1. sapphire (Al2O3), interstitial nickel atom, charge +1, spin 1/2, about Ci symmetry, nucleus: Ni with 6 O at 2.01 to 2.13 Å and 2 Al at 2.18 Å, part of the defect and with the most spin: DD-PBE0 on HSE06 geometries (remark: transition-metal guests' couplings missed their lab check; the orbital term is left out, and may be large) ⁶¹Ni anisotropic hyperfine coupling (A∥ − A_iso)/2 92.9 MHz
2. adsorbate-free Cu(111), Cl atom (bonded to 3 Cu of the surface; one of 2 alike) of the adsorbed product of the step MoCl4* → MoCl3* + Cl* (earlier: MoCl5 dissociates at its bond to Cl), surface concentration Γ = 1.14 nm⁻²: r²SCAN ΔSCF on r²SCAN+rVV10 geometries (remark: its lab check passed, but had no case like this; the product may have lower forms) Cl 2p3/2 binding energy (referenced to the Fermi level, calibrated to one measured line) 198.29 eV
3. hydroxylated (-111) surface of monoclinic HfO2 with 2.3 terminal and 2.3 bridging OH groups per nm², C atom (in C6H14O2Ti; bonded to H, O and 2 C; C-O 1.42 Å, C-C 1.52 Å) of the adsorbed product of the step O-H* + O-Ti(OiPr)3* → (O)2Ti(OiPr)2* + iPrOH (earlier: Ti(OiPr)4 binds at O-H and loses OiPr as iPrOH), surface concentration Γ = 0.76 nm⁻²: PBEsol ΔSCF on r²SCAN+rVV10 geometries (remark: its lab check passed, but had no case like this; the product may have lower forms) EB(C 1s) (adsorbate-free surface E_vac = 0, calibrated to one experimental line) 291.65 eV
4. the aqueous cleavage of the Si-O bond of SiF3-OSi(OH)3 (a cluster model of SiO2) by F⁻, no further explicit waters, etchant at 1 mol/L, associative path: ωB97M-V/SMD//B3LYP-D4 (remark: this method missed its lab check; with so few waters the separated reactants lie too high, so the etchant seems too reactive) electronic energy ΔE of the prereaction complex referenced to the free reactants -70.1 kJ mol⁻¹, electronic energy of the first saddle point (Si–F bond formation) measured from the separated reactants -71.4 kJ mol⁻¹, electronic energy ΔE of the addition intermediate referenced to the free reactants -148.4 kJ mol⁻¹, product complex (PC) electronic energy relative to infinitely separated reactants 5.7 kJ mol⁻¹
5. WC (No. 187), freestanding 0.71-nm-thick (0001)-oriented thin film, 5 atomic layers, W-terminated on both sides, ordered O adlayer of 6.8 atoms/nm² on the top surface, T = 300 K, transport along [11-20]: PBEsol on rescaled r²SCAN geometries (remark: not checked against measurements) width-normalized ballistic conductance at ΔEF = -0.2 eV 5.37 G₀/nm, width-normalized ballistic conductance at ΔEF = -0.1 eV 4.72 G₀/nm, width-normalized ballistic conductance at ΔEF = +0.1 eV 4.66 G₀/nm, width-normalized ballistic conductance at ΔEF = +0.2 eV 4.42 G₀/nm
6. overall W(s) deposition reaction from WF6(g) and B2H6(g), releasing 2 BF3(g) and 3 H2(g): ωB97M(2) with measured sublimation enthalpies (remark: the same calculation in ωB97M-V missed its lab check) reaction enthalpy at 298 K -4.45 eV
7. α-cristobalite SiO2(101) surface with 4.9 single silanol groups per nm², band of the symmetric Mo-Cl stretch of Cl bonded to Mo (mixed with the Mo-S stretch of SH bonded to Mo; one mode per cell) at the reacting site after the step O-MoCl4* + H2S → O-MoCl3(SH)* + HCl (earlier: MoCl5 binds at O-H and loses Cl as HCl), A_cell = 1.6 nm²: r²SCAN+rVV10 (remark: such values missed their lab check in r2SCAN+rVV10; the product may have lower forms) wave number (harmonic) 397 1/cm, harmonic frequency with H replaced by D 397 1/cm
8. ordered Ga0.25Al0.75P (No. 215), silver substituting for aluminum, alloy with an ordered atomic arrangement: DFT (r2SCAN) nearest-neighbour distance dNN of Ag (neighbour: P), charge +1 2.48 Å, off-center distance of the Ag dopant, charge state +1 0.01 Å, nearest-neighbour distance dNN of Ag (neighbour: P), charge -1 2.46 Å, off-center distance of the Ag dopant, charge state -1 0.01 Å, nearest-neighbour distance dNN of Ag (neighbour: P), charge -2 2.45 Å, off-center distance of the Ag dopant, charge state -2 0.01 Å
9. transition state of the gas-phase silylation Co(tmeda)Cl2 + SiH2Cl2 → Co(SiHCl2)(tmeda)Cl + HCl, quartet path; tmeda: tetramethylethylenediamine: ωB97X-D3(BJ) length of the breaking Co–Cl bond 2.75 Å, Mayer bond index of the breaking Co···Cl bond 0.34, length of the breaking H–Si bond 1.73 Å, Mayer bond index of the breaking H···Si bond 0.37, d(Co–Si) of the forming bond 2.59 Å, Mayer bond order (MBO) of the Co–Si bond being formed 0.51
10. the reaction Si3H8* → SiH3SiH2SiH2* + H* on Si-terminated C54-TiSi2(111) precovered with 3.7 N(CH3)2 per nm², 1.36 nm² cell: harmonic transition-state theory on optB88-vdW//rev-vdW-DF2 (remark: the same calculation in rev-vdW-DF2 missed its lab check on clean surfaces' barriers; the layer rearranges into a higher form than its reference, and a lower one may exist; an adsorbed state may be short-lived; the surface itself rearranges) log10 of the backward rate constant in site⁻¹ s⁻¹ at 300 °C and unit coverages 2.3
11. amorphous In-Zn oxide (In:Zn = 1:5), In atom (bonded to 5 O; 2.91 Å from the defect) at interstitial H (charge +1; as a hydroxyl; nearest metals Zn at 2.3 Å, Zn at 2.4 Å, In at 2.5 Å, In at 2.7 Å and Zn at 2.9 Å): DFT (r2SCAN) (remark: not checked against measurements; a learned potential made the glass; without the cell's charged background, about 0.2 eV higher per unit of positive charge; with the core hole its sign may differ) In 1s BE shift (initial state only) vs. mean In BE of the defect-free film 0.29 eV, initial-state In 1s core-level shift (CLS) from the same atom's binding energy in the pristine structure 0.03 eV
12. non-crystalline Al3V, quenched melt, moments initialised ferromagnetically, frozen lattice, total from two parallel spin currents: PBEsol + Kubo-Greenwood (remark: this method missed its lab check on glasses; spin mixing could raise it; a learned potential made the glass) residual electrical resistivity 167 μΩ cm
13. YAl3N4 (No. 8), interstitial silver atom, alloy with an ordered atomic arrangement: DFT (r2SCAN) (remark: the guest may have taken a host atom's site; this charge state isn't settled) nearest-neighbour distance dNN of Ag (neighbour: N), charge -2 2.35 Å, nearest-neighbour distance dNN of Ag (neighbour: N), charge -3 2.41 Å
14. glassy GeSe, reaction Ge-Se + HF → Ge-F + H-Se of one molecule with one Ge-Se bond, at one 2.37 Å bond picked for a low transition state, with the attacked Ge bonded to 2 Se and 2 Ge, and the leaving Se to 2 Ge at an angle of 113° to the bond, before the molecule comes: r²SCAN+rVV10 (remark: a learned potential made the glass) net Bader charge of the germanium atom under attack 0.49 e, q_Bader(leaving Se) -0.62 e
15. SiH3Cl* ⟶ SiH2Cl* + H* on a 5.1 nm⁻² F-precovered, Si-terminated IrSi(011) surface (b < a < c), lateral cell area: 1.57 nm²: rev-vdW-DF2 (remark: this method missed its lab check on clean surfaces' barriers; any barrier to entering the layer is left out) apparent activation energy relative to the gas-phase reactant -0.52 eV
16. Ta(CH3O)3(NH2)(ads) → Ta(CH3O)2(NH2)(ads) + CH3O(ads) on ε-TaN(10-11) (N termination): rev-vdW-DF2 (remark: this method missed its lab check) activation energy (Ea) relative to the adsorbed reactant state 0.75 eV